Calculated properties

Task: estimate the EAM (force field) result for CsCl-type TiCu.
Answer: relative energy vs. the C2/m polymorph -148.3 meV/atom

Task: estimate the DFT-PBE result for L12 TiAl3 in Pm-3m (remark: doubtful: it includes the strain energy of another functional's geometry).
Answer: relative energy vs. the C2/m polymorph -215.3 meV/atom

Task: estimate the DFT-r2SCAN result for rhombohedral Bi in R3̄m (remark: doubtful: it includes the strain energy of another functional's geometry).
Answer: relative energy vs. the C2/m polymorph -89.31 meV/atom

Q: What does r2SCAN+rVV10 give for Se in P3₁21 (remark: doubtful: it relaxed to a cell whose proportions differ from the given one's by over 8%)?
A: The relative energy vs. the C2/m polymorph is -187.6 meV/atom.

Q: What does DFT (LDA) give for Ga₂O₃ in R3̄?
A: The relative energy vs. the C2/m polymorph is 26.66 meV/atom.

Q: What does DFT-PBE give for AuIn₃ in I4/mmm (remark: doubtful: it includes the strain energy of another functional's geometry)?
A: The relative energy vs. the C2/m polymorph is 58.41 meV/atom.

Q: What does DFT-PBE give for ZrTiC₂ in P4/mmm (remark: doubtful: it includes the strain energy of another functional's geometry)?
A: The relative energy vs. the C2/m polymorph is 20.44 meV/atom.

Task: estimate the DFT-r2SCAN result for cubic ZrO2 in Fm-3m (remark: doubtful: it includes the strain energy of another functional's geometry).
Answer: relative energy vs. the C2/m polymorph -34.71 meV/atom